Calculated properties

Q: What does RPA@r2SCAN give for NbWMo (P3m1) (at 16 GPa)?
A: The enthalpy relative to the C2/m phase is -10.34 meV per atom.

Task: estimate the HSE06 result for BiP (R3m) (at 0.5 GPa) (remark: doubtful: it includes the strain energy of another functional's geometry).
Answer: enthalpy relative to the C2/m phase 26.49 meV per atom